Computed values

## Rh_Ru substitutional defect in amorphous Ru37Ta37N26, site-averaged
r2SCAN results
remark: not checked against measurements; a learned potential made the glass; only 2 sites gave a value; sites were chosen for an easy hop of the host's atom
barrier to hop into a neighbouring Ru vacancy: 1.23 eV

## antipolar o-Hf0.5Zr0.5O2 (Pbca) with 3.12% Mg cation substitution compensated by 1.56% vacancies on the O sublattice, 0% biaxial strain relative to the polar phase's (111) plane, lowest-energy orientation for this phase, one Zr16Hf15MgO63 SQS cell
LDA results
remark: not checked against measurements
shortest edge of the pseudocubic cell: 4.980 Å
middle edge of the pseudocubic cell: 5.026 Å
longest edge of the pseudocubic cell: 5.195 Å

## rock salt-type GaN:Yb (8.33% of cations), σ = 0, single SQS configuration, Ga44Yb4N48
r2SCAN+rVV10 results
mean Bader charge of Ga: 1.73 e
mean Bader charge of Yb: 1.98 e
mean Bader charge of N: -1.75 e

## Ni(Me-amd) adsorbed on Al/Ni-terminated NiAl(110) precovered with 4.3 CN per nm², 0.94 nm² cell, Me-amd: N,N'-dimethylacetamidinate
rev-vdW-DF2 results
remark: this method missed its lab check on clean surfaces; the surface itself rearranges; the search may have missed a lower arrangement of the layer
formation energy (against Ni(s), CH4(g), NH3(g) and H2(g)): 3.31 eV
change in adsorption energy from the clean surface (positive if weaker): -0.61 eV

## Si, C-As pair (C_i–As_Si), charge +1, C1 symmetry, local vibrational mode: the 2nd highest of 2, mainly a stretch of Si-C
RPBE at r2SCAN's lattice results
harmonic wavenumber (64-site cell, one k-point): 886 cm-1

## a-SiO2 (4.1 OH/nm²), reaction O-H* + AlMe3 → O-AlMe2* + CH4 (AlMe3 = trimethylaluminium) at a full inhibitor layer of acetic acid (bound by AcOH + OH* → C2H3O2* + H2O; 3.4 per nm²), less one molecule per cell,, supercell area of 1.45 nm²
HSE06-D3(BJ)//r2SCAN+rVV10 results
remark: not checked against measurements; one patch of a glass that a learned potential made; the slab has a lower form
transition-state energy (relative to the separated reactants): -0.46 eV
activation barrier (from the adsorbed state): 0.60 eV
shift of the transition-state energy by the inhibitor (inhibited less uninhibited surface, each at its best site): 0.42 eV
reaction energy (from the separated reactants to the adsorbed products): -2.18 eV
reaction energy (from the separated reactants to the separated products): -2.04 eV

## loss of one H atom from adsorbed CH3CC to the Al/Rh-terminated RhAl(110) surface, leaving CH2CC* and H*
harmonic transition-state theory on optB88-vdW//rev-vdW-DF2 results
remark: the same calculation in rev-vdW-DF2 missed its lab check on barriers
log10 of the forward rate constant in s⁻¹ (200 °C): 1.1
log10 of the forward rate constant in s⁻¹ (300 °C): 3.1
log10 of the forward rate constant in s⁻¹ (400 °C): 4.6
log10 of the backward rate constant in s⁻¹ (300 °C, per site at unit coverages): 7.2

## the gas-phase dissociative electron attachment e⁻ + PF2Cl → PF2⁻ + Cl
r2SCAN-D4//ωB97X-D3(BJ) results
remark: not checked against measurements
thermochemical threshold energy at 0 K: 3.10 eV

## tetragonal PbTiO3, As replacing Ti (As_Ti)
DD-RSH-CAM results
remark: this method missed its lab check
highest stable charge: 1 e
lowest stable charge: -1 e

## a-Ta2O5, reaction Ta-O + HF → Ta-F + H-O of one molecule with one Ta-O bond, prior to adsorption, one representative bond of length 1.9 Å between the Ta to be attacked (bound to 6 O) and the leaving O (bound to 3 Ta, at 125° and 140° to the bond)
r2SCAN+rVV10 results
remark: a learned potential made the glass
Bader charge of the attacked Ta: 2.97 e
Bader charge of the leaving O: -1.21 e

## a-In-Zn-O (cation ratio In:Zn = 1:3), O atom (bonded to 2 In and 2 Zn at 1.99 to 2.18 Å) (the lower in coupling of 2 such), quenched structure 3, no defects
r2SCAN results
remark: such values missed their lab check; a learned potential made the glass
quadrupole coupling C_Q of ¹⁷O: -1.90 MHz
field-gradient asymmetry η: 0.84

## reaction Sc(acac)3* → Sc(CH3C(O)CHC(CH2)O)(acac)2* + H* on Al/Sc-terminated Al3Sc(111), acac: acetylacetonate
harmonic transition-state theory on r2SCAN+rVV10//rev-vdW-DF2 results
remark: the same calculation in rev-vdW-DF2 missed its lab check on barriers
log10 of the forward rate constant in s⁻¹ (200 °C): 6.0
log10 of the forward rate constant in s⁻¹ (300 °C): 7.0
log10 of the forward rate constant in s⁻¹ (400 °C): 7.7
log10 of the backward rate constant in s⁻¹ (300 °C, per site at unit coverages): 4.9
log10 of the reaction probability per collision from the gas (300 °C): 0.0

## GaN, Na replacing Ga (Na_Ga), charge +1, spin 3/2, about C3v symmetry, nucleus: Ga with 4 N at 1.93 to 1.94 Å, 1.94 Å from the atom with the most spin, mean of 6 alike
PBEsol on HSE06 geometries results
quadrupole coupling eQVzz/h of ⁶⁹Ga: 9.45 MHz
net spin on the atom (in its Voronoi cell): -0.001 electrons

## bare Pt(111), surface Pt atom (bonded to 9 Pt, and to Ru of the adsorbate; level with the adsorbate-free surface's top heavy atom) beside the adsorbed product of the step Ru(dmbd)(CO)3 → C9H9O3Ru* + H* (Ru(dmbd)(CO)3 dissociates at a C-H bond of one of the diene's methyls; dmbd = 2,3-dimethylbutadiene), coverage 0.94 per nm²
r2SCAN+rVV10 results
remark: the program warned about the relaxation's electronic state; the product may have lower forms
shortest bond length Pt-Pt: 2.69 Å
longest bond length Pt-Pt: 2.88 Å
bond length Pt-Ru (to the adsorbate): 2.84 Å

## amorphous In-Ga-Zn oxide (In:Ga:Zn = 4:2:3), Zn atom (bonded to 4 O at 1.93 to 2.01 Å), defect-free, quenched sample 1
r2SCAN results
remark: such values missed their lab check; a learned potential made the glass; the sign means little, as η is near 1
quadrupole coupling C_Q of ⁶⁷Zn: 13.7 MHz
field-gradient asymmetry η: 0.95

## one excess Mo atom in amorphous Si-rich silicon nitride (SiN) hydrogenated to 13 at.% H, q = +4, E_F = E_g/2 above the VBM, average of the lowest-energy sites of all cells
r2SCAN results
remark: not checked against measurements; the glass is a bond-switching model; charge or spin leaves the guest in some cells
solution energy (against bulk Mo): 8.37 eV
solution energy (against a free Mo atom): 2.76 eV

## HfZrO4 (P-1), La on Hf's site, an ordered alloy
DD-RSH-CAM results
distance from the La atom to its nearest neighbour, O (charge +1): 2.24 Å
displacement of the La atom from the lattice site (charge +1): 0.22 Å
distance from the La atom to its nearest neighbour, O (charge -1): 2.24 Å
displacement of the La atom from the lattice site (charge -1): 0.12 Å

## gas-phase oxidative addition RhCp + SiH2Cl2 → RhH(SiHCl2)Cp
ωB97X-D3(BJ) results
reaction entropy at 298 K and 1 bar: -170.8 J/(mol K)
zero-point contribution to the reaction enthalpy: 5.7 kJ/mol

## Ag(111)-supported Mo3 cluster, lowest-energy flat-lying configuration
r2SCAN+rVV10 results
shortest Mo-Mo distance within the cluster: 2.25 Å
shortest distance to a surface Ag atom: 2.78 Å
net Bader charge on the cluster: 0.86 e
net Hirshfeld spin moment on the cluster: 0.0 μB
adhesion energy against the free cluster frozen in this shape (positive if bound): 5.85 eV

## amorphous 2:1:1 indium-gallium-zinc oxide, Ga atom (bonded to 4 O; 3.41 Å from the defect) at an O vacancy holding two H (charge 0; as two H on metals; the missing O was bonded to 1 In, 1 Ga and 2 Zn; nearest metals In at 1.9 Å, Ga at 2.0 Å, Zn at 2.1 Å, Zn at 2.2 Å and Zn at 3.6 Å)
HSE06 on r2SCAN geometries results
remark: such values missed their lab check; a learned potential made the glass
quadrupole coupling C_Q of ⁷¹Ga: -20.5 MHz

## bare (110)-oriented molybdenum surface, surface Mo atom (bonded to 10 Mo, and to 2 C of the adsorbate; level with the adsorbate-free surface's top heavy atom) beside intact adsorbed Mo(CO)6, at a coverage of 0.89/nm²
r2SCAN ΔSCF on r2SCAN+rVV10 geometries results
remark: its lab check passed, but had no case like this; partly dissociated, with a bond stretched by over 18%
core-level Mo 3d5/2 binding energy (from the Fermi level, calibrated to one measured line): 227.58 eV
core-level Mo 3d5/2 binding-energy shift (relative to the substrate's own line): -0.31 eV
initial-state part of the Mo 3d5/2 shift (relative to the substrate's own line): -0.24 eV
final-state (screening) part of the Mo 3d5/2 shift (relative to the substrate's own line): -0.07 eV

## gaseous InH2Ph⁺, doublet, cation of: dihydrido(phenyl)indium
ωB97X-D3(BJ) results
In-H distance (center to ligand): 1.681 Å
In-C distance (center to ligand): 2.345 Å
C-In-H angle: 104 degrees
H-In-H angle: 151 degrees

## bcc Ta Σ3[1-10](552)/(112) ATGB
PBEsol results
remark: the same calculation in r2SCAN missed its lab check; may depend on the cell's size
grain boundary energy: 1.260 J/m²

## GaP (F-43m), Lomer edge dislocation, Burgers vector 1/2⟨110⟩, line along ⟨110⟩, glide plane (001), core structure: 5/7 ring, dipole array with cores 19 Å apart
HSE06 on r2SCAN geometries results
remark: this method missed its lab check; the crystal between the cell's cores is strongly sheared
highest filled level above the bulk valence band (over both cores, with a bulk gap of 2.23 eV): 0.37 eV
lowest empty level above the bulk valence band (over both cores, with a bulk gap of 2.23 eV): 1.58 eV